H/Si(110) (H-capped everywhere but the reacting site), band of the bend of SiH bonded to Ge and two Si (2 modes per cell) at the reacting site before the step Cl* + H* → HCl(g) (at two bonded surface atoms (Si-Cl and Ge-H)), 1.3 nm² surface cell by r2SCAN+rVV10 => harmonic wavenumber of the band's lowest mode 627 cm-1, harmonic wavenumber of the band's highest mode 631 cm-1
PtSi [Pnma], randomly distributed Si vacancies, 6.0 defects per 100 lattice sites, i.e. 12% of the Si sublattice, static lattice, directionally averaged by r2SCAN + Kubo-Greenwood on PBEsol geometries (remark: not checked against measurements; the perfect host distorts too; part may come from the host's own distortion; a cell changed shape, which a film might not allow) => residual resistivity 117 μΩ cm, residual resistivity per defect concentration 20 μΩ cm per % of sites
H⁻ production by DEA to gas-phase GaHI2 with GaI2 as the neutral fragment by CCSD(T)//ωB97X-D3(BJ) (remark: not checked against measurements) => thermochemical threshold energy at 0 K 2.36 eV
the gas-phase dissociative ionization e⁻ + Mo(NH2)2 → Mo(NH2)⁺ + NH2 + 2 e⁻ by r2SCAN-D4//ωB97X-D3(BJ) (remark: not checked against measurements) => thermochemical threshold energy at 0 K 10.26 eV
BH2 adsorbed on Ir(111) by r2SCAN+rVV10//rev-vdW-DF2 (remark: the same calculation in rev-vdW-DF2 missed its lab check) => formation energy (against BH3(g) and H2(g)) -2.62 eV
a single Ru adatom on bare β-Mo2N(001) by rev-vdW-DF2 (remark: the same calculation in r2SCAN+rVV10 missed its lab check on metal adatoms) => adsorption energy from the free atom (negative if bound) -5.619 eV
amorphous Al2O3 surface with an OH density of 7.2 nm⁻², reaction BuCCH → C6H9* + H* (by C-H scission; BuCCH = 1-hexyne), surface cell area 1.11 nm² by r2SCAN+rVV10 (remark: one patch of a glass that a learned potential made; the slab has a lower form) => length of the new H-O bond in the product 0.98 Å, length of the new C-Al bond in the product 1.93 Å
reaction PtO(OH)2(g) + e⁻ → PtO(OH)(g) + OH⁺(g) + 2e⁻ by PBE0-D3(BJ)//ωB97X-D3(BJ) (remark: not checked against measurements) => thermochemical threshold energy at 0 K 15.16 eV